Calculated properties

am-InGaZnO4, O vacancy (charge +1; the missing O was bonded to 2 In and 1 Ga; nearest metals In at 2.1 Å, In at 2.2 Å, Ga at 3.0 Å, In at 3.2 Å and Ga at 3.5 Å)
functional: HSE06
remark: not checked against measurements; a learned potential made the glass; it may ionize in a larger cell
energy relative to the mean of the two neighbouring charge states (positive if this form is never stable): 0.35 eV